Sn4Ir4Sr3 (2 1 1) surface (space group I-43m), top layer Sn, then 2 Sn by r2SCAN => work function 3.58 eV
Mn3BaO6 (0 1 0) surface (space group C2/m), top layer Mn3BaO6, then Mn3BaO6 by r2SCAN => work function 4.21 eV
Mg3Ta2Al18 (space group Fd-3m), (110) surface, ending in TaAl3.5 (out of Mg2TaAl4) over 3 Al by r2SCAN => work function 4.28 eV
TiCu2S4 (0 1 1) surface (space group Imma), top layer half a plane of CuTi2, then 3 S by r2SCAN => work function 5.75 eV
AlMn3C (1 1 0) surface (space group Pm-3m), top layer 2 Mn, then MnAlC by r2SCAN => work function 3.77 eV
CoZr2H5 (0 0 1) surface (space group P4/ncc), top layer 4 H, then Co by r2SCAN => work function 4.46 eV
Y5MgZn4 (space group P4/mmm), (001) surface, ending in Y over Zn by r2SCAN => work function 3.11 eV
Ga2Pt3Ca (20-21) surface (space group P6/mmm), top layer Ca, then Ga by r2SCAN => work function 3.76 eV
Rh3TmC (1 1 1) surface (space group Pm-3m), top layer TmRh3, then C by r2SCAN => work function 4.58 eV
Ni4B3 (space group C2/c), (110) surface, ending in Ni over NiB by r2SCAN => work function 4.99 eV
DyPdZn (space group P-62m), (11-21) surface, ending in 2 Pd over 2 Dy by r2SCAN => work function 3.42 eV
Au5Ca (1 0 0) surface (space group F-43m), top layer Au, then 2 Au by r2SCAN => work function 4.85 eV